Computed values

crystal & theory & remark & result \\
\hline
Pt (111)/BiTaO4 (010) junction & r²SCAN+rVV10 & this method failed a lab check: work of separation & work per unit area to separate the interface into two free surfaces 0.75 J m-2 \\
amorphous HfO2/CaSn interface & r2SCAN & a learned potential made the glass; this method failed a lab check: effective work function on HfO₂ & effective work function of the metal on the dielectric 3.296 eV \\
Pm-3m ZrIr3(100) on I41/amd TiO2(112) & r²SCAN+rVV10 with HSE06 band edges & this method failed a lab check: a barrier's change between two metals on one substrate & Schottky barrier height for electrons 0.62 eV; Schottky barrier height for holes 2.97 eV \\
LaRh (010)/Cu2O (110) junction & r²SCAN+rVV10 & - & d_min (film–substrate) 2.08 Å; interfacial dipole -1.82 eV \\